[LAK on r2SCAN geometries] reduced-density amorphous InGaZnO4 (ρ = 5.24 g cm⁻³), O vacancy (charge +1; the missing O was bonded to 2 In and 1 Zn; nearest metals In at 2.0 Å, In at 2.0 Å, Zn at 2.2 Å, Zn at 3.1 Å and Ga at 3.1 Å) (remark: not checked against measurements; a learned potential made the glass; this form is never the stable one in HSE06): root-mean-square width of the entire electron spin resonance spectrum arising from indium, gallium and hydrogen hyperfine interactions = 335.2 mT, rms width of the whole ESR spectrum from In, Ga and H hyperfine coupling with the dominant nucleus omitted = 92.3 mT, spin participation ratio (as a fraction of a cell of about 170 atoms) = 0.051
[DFT (r2SCAN)] In-Ga-Zn oxide (amorphous, 2:1:2 metal atomic ratio), O vacancy holding one H (charge 0; with one electron trapped on metals) (remark: not checked against measurements; a learned potential made the glass; such forms are almost never the stable ones; most sites may ionize in a larger cell): σ of the entire EPR pattern (In, Ga and H hfs), avg. of 5 sites = 354.3 mT, minimum standard deviation of the full EPR spectrum due to In, Ga and H hyperfine coupling among 5 sites = 97.1 mT, maximum standard deviation of the full EPR spectrum due to In, Ga and H hyperfine coupling among 5 sites = 669.9 mT, 1σ spread of ΔB_rms for the full ESR pattern from In, Ga and H hyperfine splittings (5 sites) = 252.0 mT
[HSE06 on r2SCAN geometries] In-Ga-Zn oxide (amorphous, 1:4:1 metal atomic ratio), O vacancy holding one H (charge 0; as H on metal; the missing O was bonded to 1 In, 2 Ga and 1 Zn; nearest metals Ga at 1.8 Å, Zn at 2.1 Å, In at 2.3 Å, Ga at 2.5 Å and Ga at 3.5 Å) (remark: not checked against measurements; a learned potential made the glass; it may ionize in a larger cell; this form is never the stable one in HSE06): root-mean-square width of the entire electron spin resonance spectrum arising from indium, gallium and hydrogen hyperfine interactions = 106.5 mT, rms width of the whole ESR spectrum from In, Ga and H hyperfine coupling with the dominant nucleus omitted = 29.9 mT, spin participation ratio (as a fraction of a cell of about 170 atoms) = 0.033
[LAK on r2SCAN geometries] amorphous gallium zinc oxide with an atomic Ga:Zn ratio of 1:5, O vacancy (charge +1; the missing O was bonded to 1 Ga and 3 Zn; nearest metals Ga at 1.7 Å, Zn at 1.9 Å, Zn at 2.5 Å, Zn at 2.7 Å and Ga at 3.2 Å) (remark: not checked against measurements; a learned potential made the glass; this form is never the stable one in HSE06): root-mean-square width of the entire electron spin resonance spectrum arising from indium, gallium and hydrogen hyperfine interactions = 83.9 mT, rms width of the whole ESR spectrum from In, Ga and H hyperfine coupling with the dominant nucleus omitted = 1.1 mT, spin participation ratio (as a fraction of a cell of about 150 atoms) = 0.042
[HSE06 on r2SCAN geometries] amorphous Ga-Zn oxide (Ga:Zn = 1:1), O vacancy (charge +1; the missing O was bonded to 1 Ga and 2 Zn; nearest metals Ga at 1.6 Å, Zn at 1.9 Å, Zn at 1.9 Å, Zn at 3.4 Å and Zn at 3.5 Å) (remark: not checked against measurements; a learned potential made the glass; this form is never the stable one in HSE06): root-mean-square width of the entire electron spin resonance spectrum arising from indium, gallium and hydrogen hyperfine interactions = 27.4 mT, rms width of the whole ESR spectrum from In, Ga and H hyperfine coupling with the dominant nucleus omitted = 4.7 mT, spin participation ratio (as a fraction of a cell of about 160 atoms) = 0.064
[HSE06 on r2SCAN geometries] In-Ga-Zn oxide (amorphous, 5:1:3 metal atomic ratio), O vacancy (charge +1; the missing O was bonded to 3 In and 1 Zn; nearest metals In at 1.9 Å, In at 2.1 Å, In at 2.7 Å, Zn at 2.7 Å and In at 3.6 Å) (remark: not checked against measurements; a learned potential made the glass; it may ionize in a larger cell; this form is never the stable one in HSE06): root-mean-square width of the entire electron spin resonance spectrum arising from indium, gallium and hydrogen hyperfine interactions = 265.6 mT, rms width of the whole ESR spectrum from In, Ga and H hyperfine coupling with the dominant nucleus omitted = 52.9 mT, spin participation ratio (as a fraction of a cell of about 170 atoms) = 0.047
[LAK on r2SCAN geometries] In-Ga-Zn oxide (amorphous, 1:2:1 metal atomic ratio), O vacancy holding one H (charge 0; as H on metal; the missing O was bonded to 2 Ga and 1 Zn; nearest metals Ga at 1.6 Å, Zn at 2.1 Å, Ga at 2.3 Å, Ga at 3.1 Å and Zn at 3.1 Å) (remark: not checked against measurements; a learned potential made the glass; this form is never the stable one in HSE06): root-mean-square width of the entire electron spin resonance spectrum arising from indium, gallium and hydrogen hyperfine interactions = 59.8 mT, rms width of the whole ESR spectrum from In, Ga and H hyperfine coupling with the dominant nucleus omitted = 4.1 mT, spin participation ratio (as a fraction of a cell of about 170 atoms) = 0.041
[LAK on r2SCAN geometries] amorphous In-Ga-Zn oxide (In:Ga:Zn = 1:3:2), O vacancy (charge +1; the missing O was bonded to 2 Ga and 1 Zn; nearest metals Ga at 1.8 Å, Ga at 1.9 Å, Zn at 2.7 Å, Ga at 3.5 Å and Zn at 3.6 Å) (remark: not checked against measurements; a learned potential made the glass; this form is never the stable one in HSE06): root-mean-square width of the entire electron spin resonance spectrum arising from indium, gallium and hydrogen hyperfine interactions = 50.0 mT, rms width of the whole ESR spectrum from In, Ga and H hyperfine coupling with the dominant nucleus omitted = 32.8 mT, spin participation ratio (as a fraction of a cell of about 170 atoms) = 0.051